{"formula": "tetragonal strontium titanium trioxide", "case": "Rh atom occupying a Ti lattice site (Rh_Ti), charge +1, spin 1, about C1 symmetry, nucleus: Rh with 6 O at 1.86 to 1.99 Å, part of the defect and with the most spin", "xc": "HSE06", "remark": "transition-metal guests' couplings missed their lab check; some of the distortion may be the host's own; the orbital term is left out, and may be large", "smallest-magnitude eigenvalue of the ¹⁰³Rh hyperfine tensor A [MHz]": 15.5, "second-largest-magnitude principal value of the ¹⁰³Rh hyperfine tensor [MHz]": 47.5, "principal component of the ¹⁰³Rh A tensor largest in absolute value [MHz]": 47.6, "core-polarization part of the isotropic ¹⁰³Rh hyperfine coupling [MHz]": 12.8}
{"formula": "sapphire (aluminum(III) oxide)", "case": "Rh atom occupying an Al lattice site (Rh_Al), charge +2, spin 1, about C1 symmetry, nucleus: Rh with 6 O at 1.84 to 1.98 Å, part of the defect and with the most spin", "xc": "HSE06", "remark": "transition-metal guests' couplings missed their lab check; the orbital term is left out, and may be large", "smallest-magnitude eigenvalue of the ¹⁰³Rh hyperfine tensor A [MHz]": 15.6, "second-largest-magnitude principal value of the ¹⁰³Rh hyperfine tensor [MHz]": 46.5, "principal component of the ¹⁰³Rh A tensor largest in absolute value [MHz]": 49.3, "core-polarization part of the isotropic ¹⁰³Rh hyperfine coupling [MHz]": 12.5}